Computed values

crystal & symmetry & system & method & work function [eV] \\
\hline
trigonal Li$_{3}$Ni$_{4}$Sn$_{2}$ & No. 164 & (0001) face & r2SCAN & 2.65 \\
monoclinic Pd$_{6}$B & No. 15 & (1 0 1) face & RPBE & 4.86 \\
tetragonal Sc$_{5}$Cu$_{2}$ & No. 139 & (0 0 1) face & r2SCAN & 3.69 \\
monoclinic Zr$_{3}$BSe$_{3}$ & No. 11 & (0 0 1) face & r2SCAN & 5.01 \\
orthorhombic Y$_{5}$Si$_{4}$ & No. 64 & (0 1 0) face & r2SCAN & 2.92 \\
monoclinic Zr$_{2}$NiP & No. 11 & (0 1 2) face, no spin & r2SCAN & 3.69 \\
trigonal Hf$_{6}$ON$_{2}$ & No. 162 & (0001) face & r2SCAN & 4.44 \\
D019 Co3Pt & P63/mmc & (20-21) surface & r2SCAN & 4.84 \\